Formula	Symmetry	Functional	Result
rhombohedral Na3Ce3SnS8	R-3m, No. 166	HSE06 hybrid DFT	calculated E_gap 1.14 eV
Mg14GaSb	P-6m2	r2SCAN meta-GGA	Sb 5p orbital occupancy per atom 4.7; occupied Sb 5p band centre relative to E_F -3.47 eV
tetragonal SrY4Zn5	P4/mmm, No. 123	r2SCAN meta-GGA	real relative permittivity (n² − k²) at 633 nm 0.74; ε″(633 nm) 17
monoclinic Y2Ta4Ga3N3	C2/c, No. 15	r2SCAN meta-GGA	Y 4d projected DOS at the Fermi level (states/eV per Y atom) 0.37; Ta 5d projected DOS at the Fermi level (states/eV per Ta atom) 0.56; Ga 4s projected DOS at the Fermi level (states/eV per Ga atom) 0.024; Ga 4p projected DOS at the Fermi level (states/eV per Ga atom) 0.12; N 2p projected DOS at the Fermi level (states/eV per N atom) 0.080
rhombohedral Rb6PoO6	R-3, No. 148	r2SCAN meta-GGA	calculated min. direct gap 1.57 eV; calculated SOC-corrected band gap 1.57 eV
monoclinic CuSn(PO4)2	P21/m, No. 11	r2SCAN+U	magnetic moment per atom 0.00 μ_B/atom
tetragonal LaZn2Ga2	I4/mmm, No. 139	r2SCAN meta-GGA	mean La Bader volume 22.9 Å^3; mean Zn Bader volume 17.7 Å^3; mean Ga Bader volume 19.6 Å^3
hexagonal SmMgPd	P-62m, No. 189	r2SCAN meta-GGA	interband contribution to ε_2 at 3 eV 9.3; interband contribution to ε_2 at 5 eV 5.2